DFT results

NbAu (Cmme)
functional: DFT (r2SCAN)
transport spin polarisation P_t (negative for minority spin): 0.00 %
smallest unscreened plasma frequency for any polarisation direction: 5.09 eV
maximum directional plasma frequency ω_p,max: 6.92 eV
ρ_0λ: 8.9 10⁻¹⁶ Ω m²
resistivity × electron MFP, best axis: 6.4 10⁻¹⁶ Ω m²
ρλ figure of merit along the least favorable axis: 13.7 10⁻¹⁶ Ω m²

ordered ScSe0.5S0.5 (R-3m)
functional: DFT (r2SCAN)
transport spin polarisation P_t (negative for minority spin): 0.00 %
smallest unscreened plasma frequency for any polarisation direction: 2.53 eV
maximum directional plasma frequency ω_p,max: 4.38 eV
ρ_0λ: 17.3 10⁻¹⁶ Ω m²
resistivity × electron MFP, best axis: 13.9 10⁻¹⁶ Ω m²
ρλ figure of merit along the least favorable axis: 34.5 10⁻¹⁶ Ω m²

Ti3ZnB4 (Pmmm)
functional: DFT (r2SCAN)
transport spin polarisation P_t (negative for minority spin): 0.00 %
smallest unscreened plasma frequency for any polarisation direction: 2.10 eV
maximum directional plasma frequency ω_p,max: 3.28 eV
ρ_0λ: 26.5 10⁻¹⁶ Ω m²
resistivity × electron MFP, best axis: 19.4 10⁻¹⁶ Ω m²
ρλ figure of merit along the least favorable axis: 44.6 10⁻¹⁶ Ω m²

NdMo6Te8 (R-3)
functional: r2SCAN+rVV10
transport spin polarisation P_t (negative for minority spin): 0.00 %
root-mean-square Fermi speed ⟨v_F²⟩^(1/2): 1.52 10⁵ m/s
smallest unscreened plasma frequency for any polarisation direction: 1.16 eV
ρ_0λ: 51.9 10⁻¹⁶ Ω m²
resistivity × electron MFP, best axis: 38.3 10⁻¹⁶ Ω m²
ρλ figure of merit along the least favorable axis: 63.0 10⁻¹⁶ Ω m²

A15 Mo3Ga (Pm-3n)
functional: DFT (r2SCAN)
transport spin polarisation P_t (negative for minority spin): 0.00 %
smallest unscreened plasma frequency for any polarisation direction: 4.33 eV
maximum directional plasma frequency ω_p,max: 4.33 eV
ρ_0λ: 13.3 10⁻¹⁶ Ω m²
resistivity × electron MFP, best axis: 13.3 10⁻¹⁶ Ω m²
ρλ figure of merit along the least favorable axis: 13.3 10⁻¹⁶ Ω m²

NiPdTe (P4/nmm)
functional: r2SCAN+rVV10
transport spin polarisation P_t (negative for minority spin): 0.00 %
root-mean-square Fermi speed ⟨v_F²⟩^(1/2): 4.92 10⁵ m/s
smallest unscreened plasma frequency for any polarisation direction: 4.19 eV
ρ_0λ: 9.6 10⁻¹⁶ Ω m²
resistivity × electron MFP, best axis: 8.5 10⁻¹⁶ Ω m²
ρλ figure of merit along the least favorable axis: 13.4 10⁻¹⁶ Ω m²

Nb2Se3 (P21/m)
functional: DFT (r2SCAN)
transport spin polarisation P_t (negative for minority spin): 0.00 %
smallest unscreened plasma frequency for any polarisation direction: 1.21 eV
maximum directional plasma frequency ω_p,max: 2.30 eV
ρ_0λ: 47.2 10⁻¹⁶ Ω m²
resistivity × electron MFP, best axis: 29.9 10⁻¹⁶ Ω m²
ρλ figure of merit along the least favorable axis: 72.7 10⁻¹⁶ Ω m²

Ti4PbC3 (P63/mmc)
functional: DFT (r2SCAN)
transport spin polarisation P_t (negative for minority spin): 0.00 %
smallest unscreened plasma frequency for any polarisation direction: 3.02 eV
maximum directional plasma frequency ω_p,max: 3.59 eV
ρ_0λ: 19.2 10⁻¹⁶ Ω m²
resistivity × electron MFP, best axis: 17.0 10⁻¹⁶ Ω m²
ρλ figure of merit along the least favorable axis: 25.6 10⁻¹⁶ Ω m²